First-principles data

When Co–Ga–B amorphous alloy (70 at.% Co, 5 at.% Ga and 25 at.% B) is calculated with r²SCAN (remark: a learned potential made the glass), the harmonic vibrational heat capacity per unit mass at 500 K is 0.492 kJ/(kg K) and the harmonic vibrational heat capacity per unit mass at 600 K is 0.502 kJ/(kg K). We ran r2SCAN+rVV10 on amorphous Ta65Ga35 oxide (remark: a learned potential made the glass) and found that its density is 6.554 g cm⁻³, its elastic modulus is 81.334 GPa, its average cation coordination number is 5.146, its average distance between bonded atoms is 1.929 Å and its energy of formation from the elements is -2.722 eV atom⁻¹. When Ni–W amorphous alloy (56 at.% Ni and 44 at.% W) is calculated with r²SCAN (remark: a learned potential made the glass), the density is 14.586 g cm⁻³, the average atomic coordination is 12.327, the average distance between bonded atoms is 2.636 Å and the energy of formation from the elements is 0.176 eV atom⁻¹. When a-Al0.55Si0.4B0.05Ox is calculated with r2SCAN+rVV10 (remark: a learned potential made the glass), the density is 2.66 g cm⁻³.